{"compound": "the gas-phase ligand exchange PtHF5 + AlH3 → PtH2F4 + AlH2F", "method": "ωB97M-V//ωB97X-D3(BJ)", "remark": "not checked against measurements; a species has a lower, rearranged form; strong spin-orbit coupling is left out", "H(products) − H(reactants) at 298 K [kJ/mol]": -679.0, "Gibbs free energy of reaction at 100 °C and 1 bar [kJ/mol]": -684.3, "Gibbs free energy of reaction at 200 °C and 1 bar [kJ/mol]": -685.6, "Gibbs free energy of reaction at 300 °C and 1 bar [kJ/mol]": -686.9, "Gibbs free energy of reaction at 400 °C and 1 bar [kJ/mol]": -688.1}
{"compound": "the gas-phase abstraction Al(C2H5)3 + CF3 → Al(CH3CH)(C2H5)2 + CHF3", "method": "CCSD(T)//ωB97X-D3(BJ)", "H(products) − H(reactants) at 298 K [kJ/mol]": -60.8}
{"compound": "gas-phase reaction Ta(CH3)2(OH)Cl2 + H2O → Ta(CH3)(OH)2Cl2 + CH4", "method": "PBE0-D3(BJ)//ωB97X-D3(BJ)", "remark": "the same calculation in ωB97M-V missed its lab check on transition metals' reaction enthalpies", "H(products) − H(reactants) at 298 K [kJ/mol]": -142.3}
{"compound": "the gas-phase protolysis NbH3F2 + H2 → NbH4F + HF", "method": "CCSD(T)//ωB97X-D3(BJ)", "remark": "the same calculation in ωB97M-V missed its lab check on transition metals' reaction enthalpies", "H(products) − H(reactants) at 298 K [kJ/mol]": 219.6}